DFT (PBE) gives orthorhombic cesium lead bromide a magnetization M of 0.00 μ_B/atom.
r2SCAN meta-GGA predicts that Mo$_{4}$Na$_{3}$O$_{12}$ in P4/mmm has a magnetization M of 0.00 μ_B/atom.
r2SCAN meta-GGA gives Pt$_{5}$MgP in P4/mmm a magnetization M of 0.00 μ_B/atom.
DFT (PBE) gives V$_{5}$Ge$_{3}$B in P6$_{3}$/mcm a magnetization M of 0.00 μ_B/atom.
r2SCAN meta-GGA predicts that Rh$_{9}$La$_{2}$B$_{6}$ in P6/mmm has a magnetization M of 0.00 μ_B/atom.
r2SCAN+rVV10 predicts that Nb3TeI7 in P63mc has a magnetization M of 0.00 μ_B/atom.
DFT (PBE) gives manganese(II) metaphosphate in C2 a magnetization M of 0.00 μ_B/atom.
r2SCAN+rVV10 gives niobium pentabromide in C2/m a magnetization M of 0.00 μ_B/atom.
DFT (PBE) gives CaUTe2 in P4/mmm a magnetization M of 0.00 μ_B/atom.
vdW-DF3-opt2 gives irarsite (IrAsS) in P2$_{1}$3 a magnetization M of 0.00 μ_B/atom.
r2SCAN meta-GGA predicts that CuMn$_{3}$K$_{2}$P$_{3}$ in P4/nmm has a magnetization M of 0.00 μ_B/atom.
r2SCAN meta-GGA gives CeRu4Si4 in I4/mmm a magnetization M of 0.00 μ_B/atom.